First-principles data

rev-vdW-DF2 predicts that the band of the wag of NH2 bonded to Al (one mode per cell) at the reacting site after the step N-H* + HfCl4 → N-HfCl3* + HCl on AlN(10-10), with one NH2 on each top Al and one H on each top N (0.9 nm² cell) (remark: the product may have lower forms; less sure, as it couples to atoms that were held) has a harmonic frequency of 483 1/cm.
r2SCAN predicts that an O atom (bonded to 1 In, 2 Ga and 1 Zn; to 2 Ga and 1 Zn without the defect; 2.44 Å from the defect) at an O vacancy (charge +2; the missing O was bonded to 1 In, 1 Ga and 1 Zn; nearest metals In at 2.2 Å, Ga at 2.5 Å, Zn at 2.7 Å, Zn at 3.0 Å and Ga at 3.8 Å) in amorphous phase of In-Ga-Zn-O with 1:3:2 cation stoichiometry (remark: such values missed their lab check; a learned potential made the glass; includes a lasting rearrangement of the glass) has a ¹⁷O quadrupole coupling constant (C_Q) of -4.66 MHz and an asymmetry parameter η of the electric field gradient tensor of 0.07.
HSE06 on r²SCAN geometries predicts that a Ga atom (bonded to 4 O and 1 H; to 5 O without the defect; 1.77 Å from the defect) at an O vacancy holding one H (charge +1; as H on metal; the missing O was bonded to 3 Ga; nearest metals Ga at 1.7 Å, Ga at 1.9 Å, Ga at 2.5 Å, Ga at 3.1 Å and Ga at 3.5 Å) in amorphous Ga2O3 (remark: such values missed their lab check; a learned potential made the glass) has a ⁷¹Ga quadrupolar coupling constant C_Q of -33.5 MHz.
harmonic transition-state theory on optB88-vdW//rev-vdW-DF2 predicts that the reaction CH3CH(CH3)NCCHN* → CH3C(CH3)NCCHN* + H* on Co/Si-terminated CoSi(100) (remark: the same calculation in rev-vdW-DF2 missed its lab check on barriers) has a log10 k_fwd (s⁻¹) at 200 °C of 1.9, a log10 k_fwd (s⁻¹) at 300 °C of 3.7, a log10 k_fwd (s⁻¹) at 400 °C of 5.1 and a log10 of the reverse rate constant in s⁻¹ at 300 °C, per site at unit coverages of 8.5.
HSE06 ΔSCF on r²SCAN+rVV10 geometries predicts that a surface O atom (bonded to Si, and to Si of the adsorbate; 0.9 Å below the adsorbate-free surface's top heavy atom) beside reacted SiH2(NEt2)2 (split into C4H12NSi (on O) and C4H10N (on Si)) on dehydrated a-SiO2 surface carrying free OH groups (1.4 per nm²) alongside strained, exposed Si atoms (adsorbate coverage of 0.69 per nm²) (remark: its lab check passed, but had no case like this; one small patch, and a learned potential made the glass; the surface is metastable, as it has a lower form; other products may be lower) has an O 1s binding energy (referenced to the vacuum level of the adsorbate-free surface, calibrated to one measured line) of 537.80 eV and a ΔBE(O 1s) vs. the substrate peak of -0.36 eV.
PBEsol predicts that an SnS-type monolayer of SnS (at +1% biaxial strain, in a form with the polar displacement turned along the zigzag axis, on the polar form's lattice) (remark: not checked against measurements) has a ΔE vs. the polar structure of 3.94 meV per 4-atom cell.
r²SCAN + spin-orbit coupling + Boltzmann transport with a constant mean free path predicts that Pd5InSe (P4/mmm) (r2SCAN structure) (remark: not checked against measurements) has a three-axis average of the transverse orbital MR at a field-mean free path product of 100 T nm of 1.4 %, a three-axis average of the transverse orbital MR at a field-mean free path product of 1000 T nm of 39 %, a longitudinal Lorentz-force magnetoresistance Δρ/ρ0 (three-axis mean, B × mean free path = 100 T nm) of 0.74 % and a longitudinal Lorentz-force magnetoresistance Δρ/ρ0 (three-axis mean, B × mean free path = 1000 T nm) of 16 %.
transition-state theory on optB88-vdW//r²SCAN+rVV10 gives the reaction Ti(NMe2)4 → C8H23N4Ti* + H* (by C-H scission; Ti(NMe2)4 = tetrakis(dimethylamido)titanium) at a full inhibitor layer of acetic acid (bound by AcOH → C2H3O2* + ½ H2; 7.6 per nm²) on Ru(0001) (clean surface) (at a gas pressure of 10 Pa, in a 1.57 nm² simulation cell) (remark: not checked against measurements; from a constrained structure, not a true saddle; the inhibitors move aside, over an unknown barrier; with estimated vibrations) an Arrhenius Ea of the reaction from the adsorbed state at 250 °C of 4.17 eV, a decadic logarithm of the rate coefficient in s⁻¹ for reaction out of the adsorbed state at 250 °C of -32.1 and a log10 of the reaction probability per surface collision at 250 °C of -44.8.
r2SCAN gives the Al(i) defect in PtAl2 (Fm-3m) (remark: not checked against measurements) an effective E_f of the defect in stoichiometric material at 300 °C of 0.50 eV.
B3LYP-D4/C-PCM predicts that the first intermediate in the aqueous cleavage of the Ti-N bond of Ti(NH2)3-NHTi(NH2)3 (a cluster model of a nitrogen-rich nitride of Ti) by HF with H3O⁺ (3 further explicit waters, etchant at 1 mol/L, its parts already together, a path on which the metal first binds the new group; at this point: with the bond whole and a new group other than water on the metal) has a Ti–N_LG distance (LG: leaving group) of 2.117 Å.
ωB97M-V/SMD//B3LYP-D4 gives the scission of the Si-N bond of Si(NH2)2F-NH2 (a Si3N4 model cluster) by OH⁻ in aqueous solution (associative pathway, 3 additional explicit waters, etchant concentration 1 mol/L) (remark: this method missed its lab check) an IM3 adduct electronic energy (vs. free reactants) of -85.3 kJ mol⁻¹, an E(adduct INT4) − E(separated reactants) of -87.6 kJ mol⁻¹, an electronic energy change from the isolated reactants to the fourth TS (cleavage of the silicon–nitrogen bond) of -85.2 kJ mol⁻¹ and an E_elec(PC) rel. to isolated reactants of -113.7 kJ mol⁻¹.
rev-vdW-DF2 on r²SCAN+rVV10 geometries gives one Cr atom on free-standing monolayer 1H-MoS2 with Nb in place of one Mo (remark: not checked against measurements; assumes that the spin changes freely) a barrier to cross the sheet from its landing position of 3.39 eV.
ωB97M-V//ωB97X-D3(BJ) gives the gas-phase dissociation ZnPh2⁻ → ZnPh + Ph⁻ (remark: not checked against measurements; the ion is at best metastable) a ΔE of dissociation at 0 K of 2.42 eV.
PBEsol gives a 4-atom Mo cluster on the bare RuAl(110) surface (lowest-energy geometry found, no chemical reaction with the support) (remark: the same calculation in r2SCAN+rVV10 missed its lab check) an energy gain per atom on clustering of isolated adatoms (positive if clustering is favorable) of 0.25 eV, a detachment energy of one atom to an isolated adatom of 0.42 eV, an energy per atom above the bulk-metal reference of 1.18 eV, an Eb = (E_slab + n E_atom − E_cluster/slab)/n of 5.94 eV and a splitting energy into 2-atom + 2-atom adsorbed clusters of 1.09 eV.
scalar-relativistic CCSD(T) predicts that the Li–Se pair (neutral atoms, isolated) (state: lowest found, energy reference: free atoms) (remark: not checked against measurements) has an interaction potential at an internuclear distance of 1.4 Å of 3.638 eV, an interaction potential at an internuclear distance of 1.5 Å of 1.620 eV, an interaction potential at an internuclear distance of 1.6 Å of 0.211 eV, an interaction potential at an internuclear distance of 1.8 Å of -1.567 eV and an interaction potential at an internuclear distance of 2 Å of -2.520 eV.
r2SCAN predicts that the Mn(Si) defect in 3C-SiC (energetically preferred configuration in each charge state) (remark: not checked against measurements) has a principal value of the isotropic elastic dipole tensor, P, for q = +1 and EF = E_VBM (positive = expansive) of 1.4 eV.